Computed values

surface-fluorinated monoclinic HfO$_{2}$($\bar{1}$11) (F coverage: 18.3 atoms/nm²), reaction Hf(C2H5)4* → Hf vacancy + Hf(C2H5)4(g) at a top Hf atom (originally bonded to 6 F; already out on the surface, 6.3 Å from its lattice site), for a reconstructed variant of the surface, lateral cell area 1.31 nm² | rev-vdW-DF2//r²SCAN+rVV10 (remark: not checked against measurements; includes a rearrangement of the surface; the surface has many rebuilt forms, and lower ones may exist; the surface is metastable, as it has a lower form) | energy to desorb the etch product: 1.51 eV
β-ZrF4(100) with one added ZrF4 unit, reaction Zr(NMe2)4* → Zr(NMe2)4(g) at the added Zr atom (originally bonded to 6 F), 1.54 nm² cell | HSE06-D3(BJ)//r²SCAN+rVV10 (remark: not checked against measurements; a state may be metastable) | energy to desorb the etch product: 2.65 eV
LaCl3(10-10), reaction La(CH3COO)3* → La vacancy + La(CH3COO)3(g) at a top La atom (originally bonded to 8 Cl), 1.96 nm² cell | r²SCAN+rVV10 (remark: not checked against measurements) | energy to desorb the etch product: 5.18 eV